Computed values

trigonal Pt$_2$Sn$_3$S$_8$Se$_2$ (space group P3m1), $\mathrm{V_{S}}^{0}$ center (site 3 of 8), calculated in a cell of 60 atoms
functional: rev-vdW-DF2
theoretical widest gap near the Fermi level: 0.294 eV
theoretical gap between filled and empty levels: 0.294 eV

MoPt6Ni5 (space group Immm), (001) surface, 17.1 Å film
functional: r2SCAN
net magnetic moment: 0.3 μB/atom

orthorhombic NbZrSb (100) surface (space group Pnma), 7.3 Å thin film
functional: HSEsol
density of states within about 0.2 eV of the Fermi level: 0.552 states/eV per atom

cubic La$_2$BaO$_4$ (space group Fd$\bar{3}$m)
functional: PBEsol
lattice constant a: 10.40 Å

monoclinic Au$_3$BaGe (space group C2/m), $\mathrm{Al_{Ge}}$ center, 1 of 6 replaced
functional: PBEsol
lattice constant a: 9.182 Å
lattice constant b: 9.114 Å
lattice constant c: 5.430 Å
mean distance from the doped site to its 5 nearest neighbours: 2.547 Å
change in volume per atom: 0.212 %

triclinic BiI$_2$Br (space group P1)
functional: rVV10
formation energy: -0.9 eV/atom

LaZnIn (space group P31m)
functional: r2SCAN
density of states within about 0.4 eV of the Fermi level: 0.622 states/eV per atom

pyrite-type CdSe2 (space group Pa-3)
functional: WC
remark: doubtful: it includes the strain energy of another functional's geometry
formation energy: -0.3 eV/atom

Mg3Sc2Au2Zn (space group P-4m2)
functional: r2SCAN
lattice constant a: 4.691 Å
lattice constant c: 6.751 Å

orthorhombic AlGaNAs (110) surface (space group P222$_1$), 3.6 Å thin film
functional: PBEsol
theoretical smallest direct gap: 2.389 eV

orthorhombic CsMnO4 (space group Pnma), (001) surface, 7.9 Å film
functional: PBEsol
theoretical band gap: 2.3 eV

MgLa2Y (space group P4mm), (110) surface, 10.4 Å film
functional: r2SCAN+D3(BJ)
work function: 3.0 eV

hexagonal RhLa$_2$As$_2$ (space group P6$_3$/mmc)
functional: HSE06
density of states within about 0.2 eV of the Fermi level: 0.454 states/eV per atom

CaAlSiN3 (space group P21)
functional: PBEsol
formation energy: -1.4 eV/atom

TiVRuSn (space group F-43m), (110) surface, 8.9 Å film
functional: r2SCAN+D3(BJ)
work function: 4.3 eV

rhombohedral Sc$_2$GeSe$_4$ (space group R3m), $\mathrm{Ge_{Se}}^{0}$ center (site 2 of 4), 28-atom supercell, elemental reference states
functional: TM
remark: doubtful: it includes the strain energy of another functional's geometry
formation energy: 4.1 eV

rhombohedral Al$_2$Ga$_6$NP$_7$ (space group R3m), $\mathrm{Te_{P}}$ center (site 3 of 7), 1 of 21 replaced
functional: OFR2
remark: doubtful: it includes the strain energy of another functional's geometry
substitution energy: 1.2 eV

Nb14ZnSn (space group P4/mmm), neutral Nb vacancy (site 5 of 5), 32-atom cell
functional: HSE06
density of states within about 0.4 eV of the Fermi level: 0.838 states/eV per atom

orthorhombic Ga$_3$Ir$_3$Ti$_2$HfCa$_3$ (space group Imm2)
functional: vdW-DF
theoretical band gap: 0.8 eV

orthorhombic SnZnCu$_2$S$_4$ (space group Pmn2$_1$), $\mathrm{Ge_{Sn}}$ center, 1 of 4 replaced
functional: HSE06
theoretical widest gap near the Fermi level: 1.445 eV
theoretical gap between filled and empty levels: 1.445 eV

rhombohedral PbFeO$_3$ (space group R$\bar{3}$)
functional: rev-vdW-DF2
net magnetic moment: 0.4 μB/atom

GeS (space group P3m1)
functional: LDA (VWN)
theoretical band gap: 0.2 eV
experimental value: GeS (Pnma): band gap 1.6 eV

monoclinic InAgSe$_2$O$_8$ (space group C2/m)
functional: HSE06
remark: doubtful
hole mass (harmonic mean over directions): 3.498 m_e

rhombohedral Tl$_2$LaNaI$_6$ (space group R3), $\mathrm{Li_{Na}}$ center, 1 of 4 replaced
functional: HISS
theoretical widest gap near the Fermi level: 4.367 eV
theoretical gap between filled and empty levels: 4.367 eV